DFT results

LiMg$_{2}$Ga(110) [No. 225] by r2SCAN (remark: on (110), next to Ga, Li and Mg) => barrier to splitting gaseous H2 in r2SCAN 0.748 eV, energy of H2's fragments side by side in r2SCAN -0.32 eV, transition-state energy for splitting H2 in r2SCAN 0.75 eV
W$_{3}$Fe$_{3}$C(111) [No. 227] by r2SCAN (remark: on the W side of (111), with the saddle 0.44 eV below the gas) => barrier to splitting gaseous H2 in r2SCAN 0 eV
ordered In$_{0.5}$Al$_{0.5}$Sb(110) [No. 122] by r2SCAN (remark: on (110), next to Al and Sb) => barrier to splitting gaseous H2 in r2SCAN 0.951 eV, energy of H2's fragments side by side in r2SCAN 0.34 eV, transition-state energy for splitting H2 in r2SCAN 0.95 eV
HfTaGe(210) [No. 62] by r2SCAN (remark: on (210), with the saddle 0.64 eV below the gas) => barrier to splitting gaseous H2 in r2SCAN 0 eV
Zr4CuAl [I422], (211) surface by r2SCAN (remark: on the ZrCu side of (211), with the saddle 0.32 eV below the gas) => barrier to splitting gaseous H2 in r2SCAN 0 eV
La$_{4}$N$_{3}$F(0001) [No. 166] by r2SCAN (remark: on the La side of (0001), nearest to La) => barrier to splitting gaseous H2 in r2SCAN 0.117 eV, transition-state energy for splitting H2 in r2SCAN 0.12 eV
Y$_{2}$IrO$_{6}$(101) [No. 19] by r2SCAN (remark: on (101), next to O and Y) => barrier to splitting gaseous H2 in r2SCAN 0.042 eV, barrier to splitting adsorbed H2 in r2SCAN 0.23 eV, transition-state energy for splitting H2 in r2SCAN 0.04 eV, energy of H2's fragments side by side in r2SCAN -0.42 eV
Cs$_{2}$Au$_{3}$Sn(101) [No. 51] by r2SCAN (remark: on (101), next to Au) => barrier to splitting gaseous H2 in r2SCAN 0.775 eV, transition-state energy for splitting H2 in r2SCAN 0.78 eV
BaPbOTe(001) [No. 12] by r2SCAN (remark: on (001), next to Ba and O) => barrier to splitting gaseous H2 in r2SCAN 1.047 eV, barrier to splitting adsorbed H2 in r2SCAN 1.12 eV, transition-state energy for splitting H2 in r2SCAN 1.05 eV
PuNi3-type YIr$_{3}$(0001) by the study of a molecule's splitting in DFT (r2SCAN, on a path from the gas that only a learned potential relaxed) (remark: on (0001)) => barrier to splitting gaseous H2 in r2SCAN 0 eV
wurtzite-kesterite Cu$_{2}$ZnSiS$_{4}$(010) by r2SCAN (remark: on (010), next to S and Zn) => barrier to splitting gaseous H2 in r2SCAN 1.111 eV, energy of H2's fragments side by side in r2SCAN 0.75 eV, transition-state energy for splitting H2 in r2SCAN 1.11 eV
Mg$_{7}$Ga(0001) [No. 187] by r2SCAN (remark: on the Mg3Ga side of (0001), nearest to Ga and Mg) => barrier to splitting gaseous H2 in r2SCAN 0.931 eV, transition-state energy for splitting H2 in r2SCAN 0.93 eV
CrB-type SrGe(010) [No. 63] by r2SCAN (remark: on (010), next to Ge and Sr) => barrier to splitting gaseous H2 in r2SCAN 0.33 eV, energy of H2's fragments side by side in r2SCAN 0.01 eV, transition-state energy for splitting H2 in r2SCAN 0.33 eV
LaSnO [P4/nmm], (201) surface by r2SCAN (remark: on (201), next to La and Sn) => barrier to splitting gaseous H2 in r2SCAN 0.825 eV, barrier to splitting adsorbed H2 in r2SCAN 0.89 eV, transition-state energy for splitting H2 in r2SCAN 0.83 eV, energy of H2's fragments side by side in r2SCAN 0.40 eV